[HSE06 on r2SCAN geometries] amorphous indium gallium zinc oxide with an atomic ratio of In:Ga:Zn = 5:1:3, In atom (neighbours O at 2.04, 2.09, 2.10, 2.15 and 2.15 Å; nearest metal In at 3.08 Å; 2.69 Å from the defect) at an O vacancy with one H 2.3 Å away (charge 0; as H on metal; the missing O was bonded to 3 In and 1 Zn; the metals nearest to the vacant site are In at 1.9 Å, In at 2.0 Å, In at 2.7 Å, Zn at 2.7 Å and In at 3.4 Å) (remark: a learned potential made the glass; the structure isn't a minimum in HSE06; this form is never the stable one in HSE06): site-projected s spin magnetisation (PAW sphere) = -0.001 electrons, α minus β p-electron population in the atom's PAW sphere = -0.001 electrons, on-site d spin population (PAW sphere) = 0.001 electrons
[HSE06 on r2SCAN geometries] amorphous indium gallium zinc oxide with an atomic ratio of In:Ga:Zn = 10:1:1, O atom (neighbours In at 2.05 Å (which has 3 O), In at 2.08 Å (5 O), In at 2.12 Å (5 O); 2.66 Å from the defect) at an O vacancy holding one H (charge 0; as H on metal; the missing O was bonded to 3 In and 1 Ga; nearest metals Ga at 1.8 Å, In at 2.3 Å, In at 2.5 Å, In at 2.8 Å and In at 3.5 Å) (remark: a learned potential made the glass; it may ionize in a larger cell; this form is never the stable one in HSE06): site-projected s spin magnetisation (PAW sphere) = 0.008 electrons, α minus β p-electron population in the atom's PAW sphere = 0.071 electrons
[HSE06 on r2SCAN geometries] low-density amorphous InGaZnO4 (5.53 g/cm³), Zn atom (neighbours O at 2.00, 2.03, 2.07 and 2.19 Å; H at 1.78 Å; nearest metal Ga at 2.87 Å; 1.78 Å from the defect) at an O vacancy holding one H (charge 0; as H on metal; the missing O was bonded to 1 Ga and 2 Zn; nearest metals Zn at 1.6 Å, Zn at 1.8 Å, Ga at 2.2 Å, Zn at 3.3 Å and Ga at 3.3 Å) (remark: a learned potential made the glass; this form is never the stable one in HSE06): site-projected s spin magnetisation (PAW sphere) = 0.010 electrons, α minus β p-electron population in the atom's PAW sphere = 0.009 electrons, on-site d spin population (PAW sphere) = 0.003 electrons
[HSE06 on r2SCAN geometries] amorphous indium gallium zinc oxide with an atomic ratio of In:Ga:Zn = 1:4:1, In atom (neighbours O at 2.11, 2.20, 2.22, 2.25, 2.28 and 2.29 Å; nearest metal Ga at 3.28 Å; 6.25 Å from the defect) at an O vacancy with one H 4.3 Å away (charge 0; as H on metal; the missing O was bonded to 3 Ga; the metals nearest to the vacant site are Ga at 1.7 Å, Zn at 2.0 Å, In at 2.1 Å, Ga at 3.1 Å and Zn at 3.4 Å) (remark: a learned potential made the glass; this form is never the stable one in HSE06): site-projected s spin magnetisation (PAW sphere) = 0.001 electrons, α minus β p-electron population in the atom's PAW sphere = 0.000 electrons, on-site d spin population (PAW sphere) = 0.000 electrons
[HSE06 on r2SCAN geometries] amorphous In-Ga-Zn oxide (In:Ga:Zn = 1:1:4), O atom (neighbours Zn at 1.98 Å (which has 5 O), Zn at 2.02 Å (4 O), Zn at 2.06 Å (4 O), In at 2.08 Å (3 O); 4.28 Å from the defect) at an O vacancy holding one H (charge 0; as H on metal; the missing O was bonded to 1 In and 2 Zn; nearest metals Zn at 1.6 Å, In at 2.1 Å, In at 2.5 Å, Ga at 3.0 Å and Zn at 3.0 Å) (remark: a learned potential made the glass; this form is never the stable one in HSE06): site-projected s spin magnetisation (PAW sphere) = 0.006 electrons, α minus β p-electron population in the atom's PAW sphere = 0.065 electrons
[LAK on r2SCAN geometries] amorphous In-Ga oxide (In:Ga = 2:1), In atom (neighbours O at 2.05, 2.13, 2.18, 2.25, 2.25 and 2.31 Å; nearest metal In at 2.94 Å; 6.07 Å from the defect) at an O vacancy holding one H (charge 0; as H on metal; the missing O was bonded to 2 In and 2 Ga; nearest metals In at 1.8 Å, Ga at 2.1 Å, In at 2.5 Å, Ga at 2.9 Å and In at 3.0 Å) (remark: a learned potential made the glass; it may ionize in a larger cell; this form is never the stable one in HSE06): site-projected s spin magnetisation (PAW sphere) = 0.003 electrons, α minus β p-electron population in the atom's PAW sphere = 0.001 electrons, on-site d spin population (PAW sphere) = 0.000 electrons
[HSE06 on r2SCAN geometries] amorphous In-Zn oxide (In:Zn = 1:3), H atom (neighbours Zn at 1.62 Å (which has 3 O), In at 1.97 Å (6 O); nearest O at 2.52 and 2.67 Å) at an O vacancy holding one H (charge 0; as H on metal; the missing O was bonded to 2 In and 2 Zn; nearest metals In at 2.0 Å, Zn at 2.1 Å, Zn at 2.3 Å, In at 2.6 Å and Zn at 2.7 Å) (remark: a learned potential made the glass; it may ionize in a larger cell; this form is never the stable one in HSE06): site-projected s spin magnetisation (PAW sphere) = 0.003 electrons
[r2SCAN meta-GGA] amorphous indium gallium zinc oxide with an atomic ratio of In:Ga:Zn = 1:1:2, In atom (neighbours O at 2.07, 2.12, 2.17, 2.20, 2.45 and 2.48 Å; nearest metal Ga at 3.09 Å; 4.79 Å from the defect) at an O vacancy holding one H (charge 0; as H on metal; the missing O was bonded to 2 In and 2 Zn; nearest metals In at 2.0 Å, Zn at 2.1 Å, In at 2.2 Å, Zn at 2.2 Å and Zn at 3.5 Å) (remark: a learned potential made the glass; this form is never the stable one in HSE06): site-projected s spin magnetisation (PAW sphere) = 0.002 electrons, α minus β p-electron population in the atom's PAW sphere = 0.001 electrons, on-site d spin population (PAW sphere) = 0.000 electrons
[HSE06 on r2SCAN geometries] amorphous In-Ga-Zn oxide (In:Ga:Zn = 1:2:1), O atom (neighbours Zn at 1.91 Å (which has 4 O), Ga at 1.97 Å (4 O), Zn at 2.11 Å (5 O), In at 2.15 Å (6 O); 3.38 Å from the defect) at an O vacancy holding one H (charge 0; as H on metal; the missing O was bonded to 1 In, 1 Ga and 1 Zn; nearest metals Zn at 1.7 Å, Ga at 2.0 Å, In at 2.6 Å, Ga at 3.1 Å and Ga at 3.3 Å) (remark: a learned potential made the glass; it may ionize in a larger cell; this form is never the stable one in HSE06): site-projected s spin magnetisation (PAW sphere) = 0.005 electrons, α minus β p-electron population in the atom's PAW sphere = 0.037 electrons
[HSE06 on r2SCAN geometries] a-GaZnO (Ga:Zn = 2:1), O atom (neighbours Ga at 1.86 Å (which has 4 O), Ga at 1.89 Å (4 O), Ga at 2.00 Å (4 O); 2.62 Å from the defect) at an O vacancy (charge +1; the missing O was bonded to 2 Ga and 1 Zn; nearest metals Ga at 1.6 Å, Zn at 1.8 Å, Ga at 3.1 Å, Zn at 3.3 Å and Ga at 3.5 Å) (remark: a learned potential made the glass; this form is never the stable one in HSE06): site-projected s spin magnetisation (PAW sphere) = 0.010 electrons, α minus β p-electron population in the atom's PAW sphere = 0.033 electrons
[LAK on r2SCAN geometries] a-GaZnO (Ga:Zn = 1:2), O atom (neighbours Zn at 1.97 Å (which has 4 O), Zn at 1.98 Å (4 O), Zn at 2.02 Å (3 O), Zn at 2.05 Å (4 O); 3.86 Å from the defect) at an O vacancy holding one H (charge 0; as H on metal; the missing O was bonded to 1 Ga and 3 Zn; nearest metals Zn at 1.7 Å, Zn at 2.0 Å, Zn at 2.1 Å, Ga at 2.2 Å and Zn at 3.3 Å) (remark: a learned potential made the glass; this form is never the stable one in HSE06): site-projected s spin magnetisation (PAW sphere) = 0.004 electrons, α minus β p-electron population in the atom's PAW sphere = 0.035 electrons
[HSE06 on r2SCAN geometries] amorphous indium gallium zinc oxide with an atomic ratio of In:Ga:Zn = 2:1:1, O atom (neighbours Zn at 2.04 Å (which has 4 O), Zn at 2.10 Å (4 O), In at 2.15 Å (5 O), In at 2.16 Å (5 O); 3.14 Å from the defect) at an O vacancy with one H 2.0 Å away (charge 0; as H on metal; the missing O was bonded to 2 In and 2 Zn; the metals nearest to the vacant site are In at 2.1 Å, In at 2.2 Å, Zn at 2.2 Å, Zn at 2.4 Å and Zn at 3.4 Å) (remark: a learned potential made the glass; it may ionize in a larger cell; this form is never the stable one in HSE06): site-projected s spin magnetisation (PAW sphere) = 0.007 electrons, α minus β p-electron population in the atom's PAW sphere = 0.038 electrons